Crystal, Space group, Functional, Remark, Incompressibility [GPa]
ordered Ta0.75Nb0.25Ir2, P1, PET-OMat-S (machine-learned potential), -, 280
DyLiRb2Br6, P4/mmm, PET-OMat-S (machine-learned potential), -, 16
SnIn3Al4Cu4Sc4, Immm, PBEsol, -, 92
HgCdZnO3, C2/m, MACE-MPA-0 (machine-learned potential), -, 104
Ca4TeSF4, Cmmm, PET-MAD-S 1.6 (machine-learned potential), -, 63
CuYO3, Pbcm, PBEsol, -, 142
NbTa3TiC4, Cm, PET-OMat-S (machine-learned potential), -, 244
Al10Co2NiTi, I4/mmm, EAM (force field), doubtful: it relaxed to a cell whose proportions differ from the given one's by over 8%, 87
Ru3CoEu2Si4, C222, SevenNet-l3i5 (machine-learned potential), -, 115
Sn3AlCa4, I4/mcm, PBEsol, -, 43
ordered ZnGeSb1.5As0.5, C2, MACE-MPA-0 (machine-learned potential), -, 49
Al3Au2PtZr2Hf, Amm2, PBEsol, -, 155